DFT results

Ga2 Pt3 Y1 (#194) / r²SCAN / per-atom electron population of the occupied Ga(4p) states: 2.3 / gallium 4p band centre (filled states only, Fermi level at zero): -4.10 eV
TlUSeS2 (Pmmn) / r²SCAN+rVV10 / per-atom electron population of the occupied Se(4p) states: 4.3 / occupied Se 4p band centre relative to the VBM: -1.57 eV / per-atom electron population of the occupied S(3p) states: 4.3 / occupied S 3p band centre relative to the VBM: -2.87 eV
Ca1 O6 Ru1 Sn1 (#163) / r²SCAN / per-atom electron population of the occupied O(2p) states: 4.9 / oxygen 2p band centre (filled states only, Fermi level at zero): -2.77 eV
Ba1 Cs2 O12 Pu3 (#2) / r²SCAN+U / per-atom electron population of the occupied Cs(5p) states: 5.9 / occupied Cs 5p band centre relative to the VBM: -6.59 eV / per-atom electron population of the occupied Ba(5p) states: 5.9 / occupied Ba 5p band centre relative to the VBM: -10.69 eV / per-atom electron population of the occupied Pu(6d) states: 1.6 / occupied Pu 6d band centre relative to the VBM: -3.49 eV
PuTiF6 (P-1) / r²SCAN+U / per-atom electron population of the occupied F(2p) states: 5.5 / occupied F 2p band centre relative to the VBM: -5.77 eV
Ce2 Rh3 Si5 (#72) / r²SCAN / per-atom electron population of the occupied Si(3p) states: 2.6 / silicon 3p band centre (filled states only, Fermi level at zero): -3.69 eV
Co5Zn4 (I4/mmm) / r²SCAN / per-atom electron population of the occupied Co(3d) states: 7.9 / cobalt 3d band centre (filled states only, Fermi level at zero): -2.46 eV / per-atom electron population of the occupied Zn(3d) states: 10 / zinc 3d band centre (filled states only, Fermi level at zero): -7.72 eV
In1 P1 Sc3 (#221) / r²SCAN / per-atom electron population of the occupied P(3p) states: 4.0 / phosphorus 3p band centre (filled states only, Fermi level at zero): -3.90 eV
Ti6Mn5Si (Pmmn) / r²SCAN / per-atom electron population of the occupied Ti(3d) states: 3.0 / titanium 3d band centre (filled states only, Fermi level at zero): -1.78 eV / per-atom electron population of the occupied Mn(3d) states: 5.9 / manganese 3d band centre (filled states only, Fermi level at zero): -1.68 eV / per-atom electron population of the occupied Si(3p) states: 3.3 / silicon 3p band centre (filled states only, Fermi level at zero): -3.47 eV
Ti2Ni2IrCuAl2 (P-4m2) / r²SCAN / per-atom electron population of the occupied Ti(3d) states: 2.9 / titanium 3d band centre (filled states only, Fermi level at zero): -2.68 eV / per-atom electron population of the occupied Ni(3d) states: 8.9 / nickel 3d band centre (filled states only, Fermi level at zero): -2.37 eV / per-atom electron population of the occupied Ir(5d) states: 8.1 / iridium 5d band centre (filled states only, Fermi level at zero): -3.82 eV
Cu1 In1 Np1 Se3 (#63) / r²SCAN+rVV10 / per-atom electron population of the occupied Cu(3d) states: 9.7 / occupied Cu 3d band centre relative to the VBM: -2.40 eV / per-atom electron population of the occupied In(5s) states: 1.9 / occupied In 5s band centre relative to the VBM: -3.12 eV / per-atom electron population of the occupied In(5p) states: 1.0 / per-atom electron population of the occupied Np(6d) states: 2.4
MgInGaS4 (Imma) / r²SCAN / per-atom electron population of the occupied S(3p) states: 4.9 / occupied S 3p band centre relative to the VBM: -2.06 eV
Cr3 Fe1 P4 (#6) / r²SCAN / per-atom electron population of the occupied Cr(3d) states: 5.1 / chromium 3d band centre (filled states only, Fermi level at zero): -2.49 eV / per-atom electron population of the occupied Fe(3d) states: 7.0 / iron 3d band centre (filled states only, Fermi level at zero): -1.95 eV / per-atom electron population of the occupied P(3p) states: 3.6 / phosphorus 3p band centre (filled states only, Fermi level at zero): -4.26 eV
Ga2 La5 Zn1 (#140) / r²SCAN / per-atom electron population of the occupied La(5d) states: 2.3 / lanthanum 5d band centre (filled states only, Fermi level at zero): -1.20 eV / per-atom electron population of the occupied La(4f) states: 0.1 / lanthanum 4f band centre (filled states only, Fermi level at zero): -0.77 eV / per-atom electron population of the occupied Zn(3d) states: 9.9 / zinc 3d band centre (filled states only, Fermi level at zero): -6.85 eV
Ag1 F6 In1 Na1 (#102) / r²SCAN / per-atom electron population of the occupied Ag(4d) states: 9.3 / occupied Ag 4d band centre relative to the VBM: -2.37 eV / per-atom electron population of the occupied In(5s) states: 0.4 / occupied In 5s band centre relative to the VBM: -5.50 eV / per-atom electron population of the occupied In(5p) states: 0.5 / occupied In 5p band centre relative to the VBM: -3.82 eV
Cs1 F6 Fe1 V1 (#74) / r²SCAN+U / per-atom electron population of the occupied Cs(5p) states: 6.0 / occupied Cs 5p band centre relative to the VBM: -8.20 eV / per-atom electron population of the occupied Fe(3d) states: 6.1 / occupied Fe 3d band centre relative to the VBM: -3.23 eV / per-atom electron population of the occupied V(3d) states: 2.9 / occupied V 3d band centre relative to the VBM: -2.83 eV
Al1 Mn1 O5 P1 (#14) / r²SCAN+U / per-atom electron population of the occupied Mn(3d) states: 5.2 / occupied Mn 3d band centre relative to the VBM: -2.34 eV / per-atom electron population of the occupied Al(3p) states: 0.7 / occupied Al 3p band centre relative to the VBM: -5.26 eV / per-atom electron population of the occupied P(3p) states: 1.0 / occupied P 3p band centre relative to the VBM: -6.70 eV
Lu4 N2 S3 (#12) / r²SCAN / per-atom electron population of the occupied Lu(5d) states: 1.5 / occupied Lu 5d band centre relative to the VBM: -2.46 eV / per-atom electron population of the occupied Lu(4f) states: 14 / occupied Lu 4f band centre relative to the VBM: -3.47 eV / per-atom electron population of the occupied N(2p) states: 4.1 / occupied N 2p band centre relative to the VBM: -1.59 eV
cesium magnesium hexacyanoferrate(II) (#225) / r²SCAN / per-atom electron population of the occupied N(2p) states: 3.8 / occupied N 2p band centre relative to the VBM: -3.64 eV
ordered Mg0.5Cd0.25Zn0.25Se (#121) / r²SCAN+rVV10 / per-atom electron population of the occupied Cd(4d) states: 10 / occupied Cd 4d band centre relative to the VBM: -7.56 eV / per-atom electron population of the occupied Zn(3d) states: 10 / occupied Zn 3d band centre relative to the VBM: -5.89 eV / per-atom electron population of the occupied Se(4p) states: 5.3 / occupied Se 4p band centre relative to the VBM: -1.76 eV
As3 K3 Lu2 (#11) / r²SCAN+rVV10 / per-atom electron population of the occupied K(3p) states: 6.0 / occupied K 3p band centre relative to the VBM: -14.49 eV / per-atom electron population of the occupied Lu(5d) states: 2.0 / per-atom electron population of the occupied Lu(4f) states: 14 / occupied Lu 4f band centre relative to the VBM: -4.63 eV / per-atom electron population of the occupied As(4s) states: 1.6
Au3 Ba3 In8 (#12) / r²SCAN / per-atom electron population of the occupied In(5p) states: 2.3 / indium 5p band centre (filled states only, Fermi level at zero): -2.72 eV
Rb2ZrSi3O9 (P63/m) / r²SCAN / per-atom electron population of the occupied O(2p) states: 5.1 / occupied O 2p band centre relative to the VBM: -2.31 eV
ordered AgI0.25Br0.75 (#31) / r²SCAN+rVV10 / per-atom electron population of the occupied Ag(4d) states: 9.9 / occupied Ag 4d band centre relative to the VBM: -2.64 eV / per-atom electron population of the occupied I(5p) states: 5.4 / occupied I 5p band centre relative to the VBM: -2.53 eV / per-atom electron population of the occupied Br(4p) states: 5.6 / occupied Br 4p band centre relative to the VBM: -3.07 eV